Calculated properties

Crystal, System, Theory, Remark, Result
Mn substituting for Si at the Σ5 (310)[001] symmetric tilt grain boundary in fluorite NiSi2, "substituting for Si 1.1 Å from the boundary plane, one solute atom per 0.92 nm²", r2SCAN, not checked against measurements, "solute segregation energy, referenced to a substitutional site in bulk NiSi2 (negative values favour segregation) 0.40 eV"
"S replacing Si at the NiSi2(111)/α-quartz SiO2(0001) coincidence interface (Si-terminated NiSi2, O-terminated SiO2)", "area per solute 0.88 nm², supercell with 7:4 surface cells, rotation angle 19.1°, in-plane strains in SiO2 of 2.4% and 2.4%", RPBE, "not checked against measurements; an idealized interface, with no sites tried inside the SiO2; the partner has distorted; the solute relaxes over 1 Å off that site", min E_seg vs. substitutional solute in bulk NiSi2 (E_seg < 0: segregation favored) -1.61 eV
P_Ni at the NiSi2(111) (Si-terminated)/TiN(111) (N-terminated) coincidence interface, "area per solute 0.88 nm², supercell with 7:12 surface cells, rotation angle 10.9°, in-plane strains in TiN of -2.8% and -2.8%", r2SCAN, "not checked against measurements; an idealized interface, with no sites tried inside the TiN", min E_seg vs. substitutional solute in bulk NiSi2 (E_seg < 0: segregation favored) -2.57 eV